Crystal	Symmetry	Method	Least vertical distance from the electrons' band to the next, near its edge, in HSE06, up to 5 eV [eV]
BeSnSb2	I-42d	HSE06	0.00
ZnAlAsS	Pmn2_1	HSE06	0.00
chalcopyrite MgSiAs2	-	HSE06	0.73
BaZnPF	P4/nmm	HSE06	0.96